We ran DFT-r2SCAN on terbium manganese germanide (TbMn<sub>2</sub>Ge<sub>2</sub>) in I4/mmm and found that its elastic constant C<sub>11</sub> is 156 GPa, its elastic constant C<sub>12</sub> is 49.8 GPa, its elastic constant C<sub>13</sub> is 51.1 GPa, its elastic constant C<sub>33</sub> is 157 GPa, its elastic constant C<sub>44</sub> is 52.1 GPa and its elastic constant C<sub>66</sub> is 52.0 GPa.
We ran r²SCAN+rVV10 on AuAsTe in P-1 and found that its elastic constant C<sub>11</sub> is 119 GPa, its elastic constant C<sub>12</sub> is 15.1 GPa, its elastic constant C<sub>13</sub> is 47.0 GPa, its elastic constant C<sub>22</sub> is 63.0 GPa, its elastic constant C<sub>23</sub> is 12.7 GPa and its elastic constant C<sub>33</sub> is 75.2 GPa.
When Bi2Pt2O7 in Fd-3m is calculated with DFT-r2SCAN, the elastic constant C<sub>11</sub> is 292 GPa, the elastic constant C<sub>12</sub> is 153 GPa and the elastic constant C<sub>44</sub> is 92.9 GPa.
We ran DFT-r2SCAN on the Ca-Mg-Ga compound Ca<sub>6</sub>MgGa in I4/mmm and found that its elastic constant C<sub>11</sub> is 40.6 GPa, its elastic constant C<sub>12</sub> is 9.6 GPa, its elastic constant C<sub>13</sub> is 18.7 GPa, its elastic constant C<sub>33</sub> is 31.8 GPa, its elastic constant C<sub>44</sub> is 21.6 GPa and its elastic constant C<sub>66</sub> is 19.0 GPa.
We ran DFT-r2SCAN on CaZn2IrO6 in C2/c and found that its elastic constant C<sub>46</sub> is -3.2 GPa.
When the Sr-Mg-In compound SrMg<sub>3</sub>In<sub>2</sub> in C2/m is calculated with DFT-r2SCAN, the elastic constant C<sub>11</sub> is 50.9 GPa, the elastic constant C<sub>12</sub> is 29.5 GPa, the elastic constant C<sub>13</sub> is 27.1 GPa, the elastic constant C<sub>22</sub> is 62.9 GPa, the elastic constant C<sub>23</sub> is 23.7 GPa and the elastic constant C<sub>33</sub> is 57.4 GPa.
We ran r²SCAN+rVV10 on Y<sub>6</sub>SnTe<sub>3</sub>S<sub>2</sub> in C2/m and found that its elastic constant C<sub>44</sub> is 59.4 GPa, its elastic constant C<sub>55</sub> is 60.4 GPa, its elastic constant C<sub>66</sub> is 43.4 GPa, its elastic constant C<sub>15</sub> is -24.9 GPa, its elastic constant C<sub>25</sub> is 24.3 GPa and its elastic constant C<sub>35</sub> is -0.1 GPa.
When iridium niobium sulfide (IrNb<sub>3</sub>S<sub>8</sub>) in C2/c is calculated with r²SCAN+rVV10, the elastic constant C<sub>44</sub> is 12.9 GPa, the elastic constant C<sub>55</sub> is 15.6 GPa, the elastic constant C<sub>66</sub> is 60.9 GPa, the elastic constant C<sub>15</sub> is -7.1 GPa, the elastic constant C<sub>25</sub> is 5.3 GPa and the elastic constant C<sub>35</sub> is 0.0 GPa.